Computed values

Formula	Case	Functional	Remark	Ionisation energy (mean of both faces) [eV]	Electron affinity (mean of both faces) [eV]	Theoretical band gap (counting any surface states) [eV]
a free-standing (110) film of 8 cation layers cut from monoclinic (P21/c) ZrO2	with 1 HF taken up on each face per 39 Å² cell	r2SCAN+rVV10	not checked against measurements; sensitive to the arrangement of H; the k-mesh can miss a band edge	7.63	3.37	4.27
free-standing Hf0.5Zr0.5O2 slab (parent phase: polar orthorhombic Pca21, orientation: (010), cation layers: 4)	polar axis c, Hf and Zr in alternate planes, with 2 H2O taken up on each face per 27 Å² cell	one-shot HSE06 on r2SCAN+rVV10 orbitals and geometries	not checked against measurements; sensitive to the arrangement of H; the k-mesh can miss a band edge	7.88	1.93	5.95
unsupported (110) nanosheet comprising 6 cationic layers of t-HfO2 (P42/nmc)	indexed on a 3.6 × 3.6 × 5.2 Å cell, with 1 × (3 O replaced by 2 N) on each face per 26 Å² cell	r2SCAN+rVV10	not checked against measurements; it may have no barrier to the lower form; only metastable; the k-mesh can miss a band edge	6.95	3.62	3.33